DFT results

## trigonal Li<sub>2</sub>SiF<sub>6</sub> (P321, #150), p-type transport
r2SCAN+SOC results
remark: The holes are so heavy that they may hop rather than move in bands, which the calculation assumes
S (900 K, doping 1e+18 cm⁻³): 922 μV K⁻¹
S (900 K, doping 1e+19 cm⁻³): 724 μV K⁻¹
S (900 K, doping 1e+20 cm⁻³): 526 μV K⁻¹
S (900 K, doping 1e+21 cm⁻³): 327 μV K⁻¹

## triclinic Ag<sub>2</sub>F<sub>5</sub> (P-1, #2), calculated at 300 K
r2SCAN results
median speed of the phonons responsible for heat conduction along the hardest heat-flow direction: 0.90 km/s
τ<sub>median</sub> of heat carriers along the axis of smallest κ: 2.6 ps

## rhombohedral ZnMn<sub>4</sub>O<sub>8</sub> (R-3m, #166)
r2SCAN+U results
Zn c-axis RMS displacement at 298 K: 0.066 Å
rms thermal displacement of Zn atoms normal to the c axis at 298 K: 0.106 Å
Mn c-axis RMS displacement at 298 K: 0.098 Å
rms thermal displacement of Mn atoms normal to the c axis at 298 K: 0.059 Å
O c-axis RMS displacement at 298 K: 0.081 Å
rms thermal displacement of O atoms normal to the c axis at 298 K: 0.073 Å

## orthorhombic AlVMoO<sub>7</sub> (Pnma, #62), electron carriers
r2SCAN+SOC results
maximum power factor per unit relaxation time (PF/τ) at 300 K: 9.3 ×10¹⁰ W/(m K² s)
maximum power factor per unit relaxation time (PF/τ) at 600 K: 11 ×10¹⁰ W/(m K² s)
maximum power factor per unit relaxation time (PF/τ) at 900 K: 10 ×10¹⁰ W/(m K² s)